According to LC-ωPBE-D3(BJ)/SMD//B3LYP-D4, the cleavage of the Si–Si bond in the Si cluster model SiH(SiH₃)₂-SiH₃ by HF in water (1 M etchant, +6 explicit H2O, direct reaction, no adduct formed) (remark: this method missed its lab check) has a Gibbs energy barrier at 25 °C (largest rise from the reactants or any minimum reached first) of 133.5 kJ/mol and a log10 of the Eyring rate per bond in s⁻¹ (25 °C, 1 mol/L of etchant) of -10.6.
According to r2SCAN-D4/SMD//B3LYP-D4, the scission of the Si-N bond of Si(NH₂)₃-N(SiH₃)₂ (a Si3N4 model cluster) by NH₂O⁻ in aqueous solution (3 additional explicit water molecules, 1 M etchant, associative mechanism) (remark: this method missed its lab check; ωB97M-V's Si-N barriers are far below those from measured etch rates) has a Gibbs energy barrier at 25 °C (largest rise from the reactants or any minimum reached first) of 54.6 kJ/mol and a log10 of the Eyring rate per bond in s⁻¹ (25 °C, 1 mol/L of etchant) of 3.2.
According to ωB97M-V/C-PCM//B3LYP-D4, aqueous Ge-O scission with H₃PO₄ as the etching species (Ge(OH)₃-OSiH₃ cluster for SiGe oxide) (explicit solvation by 4 further H2O, 1 mol dm⁻³ etchant, associative mechanism as an alternative to the lowest route found) (remark: this method missed its lab check) has a Gibbs energy barrier at 25 °C (largest rise from the reactants or any minimum reached first) of 71.5 kJ/mol.
According to LC-ωPBE-D3(BJ)/SMD//B3LYP-D4, H₃PO₄-mediated Al–O bond scission in the Al₂O₃ model cluster Al(OH)F(H₂O)-OAl(OH)₂(H₂O) in water (3 additional explicit water molecules, 1 M etchant, pathway in which the metal first binds the incoming group) (remark: this method missed its lab check; the metal has fewer neighbors than in many solids, so may react far more easily than its film; the metal may hold too few waters; ωB97M-V's barriers on metals are below measured ones; forms with a further bridge, which can be much lower, were left out) has a Gibbs energy barrier at 25 °C (largest rise from the reactants or any minimum reached first) of 60.4 kJ/mol and a log10 of the Eyring rate per bond in s⁻¹ (25 °C, 1 mol/L of etchant) of 2.2.
At the ωB97M-V/SMD//B3LYP-D4 level, Si-O bond cleavage of the [SiF₃-OAl(OH)₃]⁻ cluster (model of Al silicate) by OH⁻ (aq) (3 additional explicit water molecules, 1 M etchant, associative mechanism) (remark: this method missed its lab check; continuum solvation is poor at so high a charge; the metal has fewer neighbors than in many solids, so may react far more easily than its film; the metal may hold too few waters; forms with a further bridge, which can be much lower, were left out) shows a Gibbs energy barrier at 25 °C (largest rise from the reactants or any minimum reached first) of 66.5 kJ/mol and a log10 of the Eyring rate per bond in s⁻¹ (25 °C, 1 mol/L of etchant) of 1.1.
At the ωB97M-V/C-PCM//B3LYP-D4 level, Ge–Si oxidation by HO₂⁻(aq) in SiGe modeled as the GeH₂(SiH₃)-SiH₃ cluster (stepwise oxidative pathway, 1 M etchant, 4 added explicit waters) (remark: this method missed its lab check; ωB97M-V's barriers for Ge and SiGe are far above those from measured etch rates) shows a Gibbs energy barrier at 25 °C (largest rise from the reactants or any minimum reached first) of 36.7 kJ/mol and a log10 of the Eyring rate per bond in s⁻¹ (25 °C, 1 mol/L of etchant) of 6.4.
According to ωB97M-V/C-PCM//B3LYP-D4, the aqueous cleavage of the B-O bond of B(OH)2-OPO(OH)2 (a cluster model of borophosphosilicate glass) by H3PO4 (3 additional explicit water molecules, 1 M etchant, associative mechanism) (remark: this method missed its lab check; a lower path may exist) has a Gibbs energy barrier at 25 °C (largest rise from the reactants or any minimum reached first) of 27.3 kJ/mol and a log10 of the Eyring rate per bond in s⁻¹ (25 °C, 1 mol/L of etchant) of 8.0.
At the ωB97M-V/C-PCM//B3LYP-D4 level, the aqueous cleavage of the Si-Si bond of SiH₃-SiH₃ (a cluster model of silicon) by F⁻ (6 additional explicit water molecules, 1 M etchant, associative mechanism) (remark: this method missed its lab check; rough, as its top isn't a saddle) shows a Gibbs energy barrier at 25 °C (largest rise from the reactants or any minimum reached first) of 82.4 kJ/mol and a log10 of the Eyring rate per bond in s⁻¹ (25 °C, 1 mol/L of etchant) of -1.6.